Q: What does GGA-PBEsol give for TiWRu2 [P4/mmm]?
A: The DOS near E_F (about ±0.2 eV) is 0.686 states/eV per atom, the average Fermi velocity is 4.755 10⁵ m/s, the Hill shear modulus is 118.6 GPa, the Young's modulus (Voigt–Reuss–Hill average) is 311.9 GPa, the elastic stiffness constant C11 is 481.3 GPa and the elastic stiffness constant C12 is 149.2 GPa.

Task: estimate the PBE+D3(BJ) result for Si2GeO6 [C222] (+2% biaxial (010) strain at constant perpendicular cell length).
Answer: calculated minimum direct energy gap 4.251 eV

Q: What does GGA-PBEsol give for LiAgS [P4/nmm] (remark: doubtful)?
A: The m_h* (harmonic average over directions) is 1.058 m0.

Task: estimate the GGA-PBE result for HfMoN2 [P-6m2] (remark: without LO-TO splitting).
Answer: ω_max(Γ) 587 cm-1

Q: What does r²SCAN give for Ag2Co2AlGaO6 [Pmm2] (remark: not the ground state)?
A: The DOS near E_F (about ±0.4 eV) is 0.062 states/eV per atom, the spin polarization near the Fermi level is -62.91 % and the maximum site-projected spin moment is 2.466 Bohr magnetons.

Q: What does GGA-PBE give for HfZrTa2S8 [P2/m] (remark: doubtful: it includes the strain energy of another functional's geometry)?
A: The E_f is -1.3 eV per atom.

Q: What does MACE-MPA-0 (machine-learned potential) give for Hf2TiS6 [Immm] (remark: doubtful: it relaxed to a cell whose proportions differ from the given one's by over 8%)?
A: The E_f is -1.2 eV per atom.

Q: What does rev-vdW-DF2 give for SnCdO2 [Cmc2_1]?
A: The m_h* (harmonic average over directions) is 0.607 m0.